* MoPN3 in No. 38: PET-OMAD-S (machine-learned potential) lowest zone-center optical phonon frequency (negative if imaginary) 153.7 cm-1
* In4AsSb3 in P-43m: PET-OMat-S (machine-learned potential) lowest zone-center optical phonon frequency (negative if imaginary) 34.68 cm-1
* In3GaTe2Se2 in No. 156, -4.5% uniaxial strain along [1-100]: r2SCAN+rVV10 lowest zone-center optical phonon frequency (negative if imaginary) 13.76 cm-1
* rutile VO2 in P42/mnm: DFT (PBEsol) lowest zone-center optical phonon frequency (negative if imaginary) -245.2 cm-1
* cubic lanthanum aluminum oxide, -1.5% uniaxial strain along [111]: DFT (PBEsol) lowest zone-center optical phonon frequency (negative if imaginary) 147.4 cm-1
* GaAl2N3 in No. 156: DFT (PBEsol) lowest zone-center optical phonon frequency (negative if imaginary) 145.4 cm-1, average ε_∞ 5.011
* orthorhombic tridymite (SiO2) in C2221, +2% biaxial strain in the (001) plane: PET-OMAD-S (machine-learned potential) lowest zone-center optical phonon frequency (negative if imaginary) 40.46 cm-1
* K2TaNbO6 in No. 225: DFT (PBE) lowest zone-center optical phonon frequency (negative if imaginary) -158.2 cm-1
* Ca6AuAl in No. 12: PET-OMAD-S (machine-learned potential) lowest zone-center optical phonon frequency (negative if imaginary) -35.57 cm-1
* BaPbRu2O6 in No. 121: SevenNet-l3i5 (machine-learned potential) lowest zone-center optical phonon frequency (negative if imaginary) -54.64 cm-1
* Ge5Si3 in P3m1, +3.6% uniaxial strain along [1-100], other dimensions held: GFN1-xTB (tight binding) lowest zone-center optical phonon frequency (negative if imaginary) 45.64 cm-1
* In3GaPSb3 in No. 25: DFT (PBEsol) lowest zone-center optical phonon frequency (negative if imaginary) 34.36 cm-1
* R8 silicon, +1% uniaxial strain along [0001], other dimensions held: SCC-DFTB (tight binding) lowest zone-center optical phonon frequency (negative if imaginary) 133.7 cm-1
* anatase (titania), +2.4% uniaxial strain along [001], other dimensions held: DFT (PBEsol) lowest zone-center optical phonon frequency (negative if imaginary) 126.4 cm-1
* HfO2 in P42/nmc, -1% uniaxial strain along [001]: PET-OMAD-S (machine-learned potential) lowest zone-center optical phonon frequency (negative if imaginary) 97.88 cm-1
* Zr3N in No. 167: BLYP lowest zone-center optical phonon frequency (negative if imaginary) 96.84 cm-1
* AgIn in No. 12, -1.5% biaxial strain in the (001) plane: DFT (PBEsol) lowest zone-center optical phonon frequency (negative if imaginary) 65.94 cm-1
* niobium diselenide, atomically thin sheet: DFT (PBE) lowest zone-center optical phonon frequency (negative if imaginary) 122.7 cm-1
* Pt2Al3 in No. 164: MEAM (force field) lowest zone-center optical phonon frequency (negative if imaginary) 141.2 cm-1
* NiCu2Al in No. 216, at 1.5 GPa: DFT (PBEsol) lowest zone-center optical phonon frequency (negative if imaginary) 177.5 cm-1
* gallium vanadate in No. 65: SevenNet-l3i5 (machine-learned potential) lowest zone-center optical phonon frequency (negative if imaginary) -194.3 cm-1
* RuFe in No. 166: SevenNet-0 (machine-learned potential) (remark: not the ground state) lowest zone-center optical phonon frequency (negative if imaginary) 52.97 cm-1
* Na3Cl2Br in I4/mmm, +3% biaxial strain in the (110) plane, other dimensions held: DFT (PBEsol) lowest zone-center optical phonon frequency (negative if imaginary) 57.12 cm-1, average ε_∞ 2.634, long-wavelength refractive index n_∞ averaged over polarisation directions 1.623
* CdZnO2 in P3m1, +4.5% biaxial strain in the (0001) plane: PET-MAD-S 1.6 (machine-learned potential) lowest zone-center optical phonon frequency (negative if imaginary) 77.85 cm-1